Crystal & Space group & System & Functional & Remark & Result \\
\hline
trigonal Pt$_{3}$Cu$_{2}$ & P$\bar{3}$m1, #164 & - & GGA-PBEsol & - & heat of formation -0.10 eV atom⁻¹ \\
tetragonal KNaLaNbO$_{5}$ & P4/nmm, #129 & - & CAM-B3LYP & - & theoretical largest spacing between adjacent energy levels near the Fermi level 8.175 eV; theoretical HOMO-LUMO energy gap ΔE$_{HL}$ 8.175 eV \\
BiVO4 & C2 & - & r²SCAN & - & shortest nearest-neighbor distance 1.688 Å \\
trigonal Ta$_{2}$W$_{2}$S$_{7}$Te & P3m1, #156 & bismuth replacing sulfur (site 5 of 7), substitution level 1/21 & r2SCAN+D3(BJ)-ATM+SOC & - & electronic density of states near the Fermi level (within about 0.4 eV) 0.304 states/eV per atom \\
rhombohedral Mg$_{2}$AuZn$_{3}$ & R$\bar{3}$m, #166 & lead replacing magnesium, Pb doping level: 25% & LDA & - & electronic density of states near the Fermi level (within about 0.4 eV) 0.300 states/eV per atom \\
monoclinic Cs$_{2}$BaCd$_{2}$Se$_{4}$ & C2/m, #12 & (010) surface plane, 8.9-Å-thick slab & HSE06 & - & theoretical bandgap energy 1.96 eV \\
CoNi & I41/amd & Pt substituting for Co, 1 in 16 & r²SCAN & - & lattice constant a 3.574 Å; unit-cell parameter c 6.768 Å; average distance from the dopant site to its 12 nearest neighbors 2.533 Å; lattice volume change on a per-atom basis 1.722 % \\
orthorhombic Mg$_{2}$Zn$_{3}$S$_{4}$Se & Imm2, #44 & (100) surface plane, 7.8-Å-thick slab & HSE06 & - & average nearest-neighbor distance 2.335 Å; slab thickness d between the centres of the outermost atoms 6.442 Å; shortest nearest-neighbor distance 2.286 Å \\
TaCoNiAl & F-43m & (110) surface, 4.2 Å film & HSE06 & doubtful: it includes the strain energy of another functional's geometry & surface energy σ 2.15 J m-2 \\
Ga4Al2N3AsP2 & R3 & - & MS1 & - & electronic density of states near the Fermi level (within about 0.4 eV) 0.070 states/eV per atom \\
zinc-blende MgSe & - & chromium replacing magnesium, Cr doping level: 3.7% & r²SCAN & - & total magnetization of the cell 4 μB; maximum spin magnetic moment on a single atom 3.671 μB \\
orthorhombic In$_{3}$Ga$_{5}$P$_{5}$As$_{3}$ & Pmm2, #25 & neutral arsenic-on-indium antisite (next to 4 P), 32-atom supercell, referenced to the pure elements & HSE06 & doubtful: it includes the strain energy of another functional's geometry & energy of formation 2.38 eV \\